Compound, Symmetry, Case, Theory, Calculated bandgap [eV], measured
AuCuRb₂Te₂, -, "(100) slab, slab thickness of about 8 Å, indexed in the ordered cell, Rb atoms nearest the surface replaced with K", hybrid DFT (HSE06), 2.2, -
(110) Al₄ScY₃ surface, #123, 12.4 Å thick, DFT (PBEsol), 0.0, -
Hf2SnSe5Te, Cm, -, HSE06+D3, 0.4, -
Zn3CdGe4N8, P1, -, DFT (PBEsol), 1.6, -
PdPb2, I4/mcm, -, HISS, 0.0, "band gap 0 eV (C16, a metal, no gap)"
As₂Cs₃Na₃, #166, -, r²SCAN0, 1.5, -
Ir₄Sn₆Zr, -, "(001) slab, ≈10-Å-thick layer, indices in the ordered crystal's lattice basis", DFT-LDA, 0.0, -
(100) Mg₃SSe₂ surface, #71, 9.5 Å thick, DFT (r2SCAN), 1.6, -